DFT results

| crystal | space group | case | expt. | functional | remark | result |
|---|---|---|---|---|---|---|
| KLiTaNbSe6 | R3 | - | - | LDA | - | reciprocal of the direction-averaged inverse hole effective mass 0.702 m0 |
| La2YLuO6 | Pm | - | - | PBE | doubtful | reciprocal of the direction-averaged inverse hole effective mass 4.195 m0 |
| MgZn5O6 (magnesium zinc oxide) | P31m | - | - | optB88-vdW | - | reciprocal of the direction-averaged inverse hole effective mass 0.570 m0 |
| Zn3SSe2 | P3m1 | -0.5% uniaxial strain along [1-100] | - | PBEsol | - | reciprocal of the direction-averaged inverse hole effective mass 0.259 m0; strain energy per atom 0.168 meV/atom; uniaxial stress (tension positive) -0.416 GPa |
| Zr3TiSe8 | Amm2 | - | - | PBE | - | reciprocal of the direction-averaged inverse hole effective mass 0.273 m0 |
| KLaHf2O6 (potassium lanthanum hafnium oxide) | Pmm2 | - | - | r2SCAN | doubtful | reciprocal of the direction-averaged inverse hole effective mass 1.826 m0 |
| Zn2SO | Cm | - | - | PBEsol | - | reciprocal of the direction-averaged inverse hole effective mass 0.431 m0 |
| KLaZr2O6 (potassium lanthanum zirconium oxide) | Amm2 | - | - | PBE | - | reciprocal of the direction-averaged inverse hole effective mass 1.473 m0 |
| LaLuAl2O6 (lanthanum lutetium aluminum oxide) | R32 | - | - | LAK | doubtful | reciprocal of the direction-averaged inverse hole effective mass 0.995 m0 |
| Al3As2Sb | I-4m2 | - | - | LDA | - | reciprocal of the direction-averaged inverse hole effective mass 0.210 m0 |
| MgZn4O5 | R3m | - | - | BLYP | - | reciprocal of the direction-averaged inverse hole effective mass 0.635 m0 |
| 24R-SiC | - | - | SiC (α, hexagonal, P63mc): hole mass = 1 m_e | PBE+D3(BJ) | - | reciprocal of the direction-averaged inverse hole effective mass 0.641 m0 |